First-principles data

With TASK, we obtain for C_O point defect close to the interface of amorphous SiO2 on amorphous InGaZnO4 (1.2 Å into the amorphous SiO2 from interface 1) (remark: one site in one model; includes a wider rearrangement of the stack; an unsure charge correction; the same calculation in HSE06 missed its lab check) a thermodynamic transition level ε(+4/+2) relative to the valence band maximum of amorphous InGaZnO4 of 1.91 eV.
Calculations on carbon substituting for oxygen together with added fluorine near the amorphous Al2O3/amorphous InGaZnO4 interface (1.2 Å into the amorphous InGaZnO4 from interface 1) with DFT-HSE06 (remark: one site in one model; one charge is only metastable; the glass itself may hold the carrier; includes a wider rearrangement of the stack; its depth differs with its charge; this method missed its lab check) yield a thermodynamic transition level ε(0/-1) relative to the valence band maximum of amorphous InGaZnO4 of 3.07 eV.
With TASK, we obtain for Mg_Ga point defect close to the interface of amorphous HfO2 on amorphous InGaZnO4 (3.1 Å into the amorphous InGaZnO4 from interface 1) (remark: one site in one model; a metastable level in HSE06; the glass itself may hold the carrier; involves a charge at which the stack's own anions bond to each other; the same calculation in HSE06 missed its lab check) a thermodynamic transition level ε(+1/0) relative to the valence band maximum of amorphous InGaZnO4 of 0.57 eV.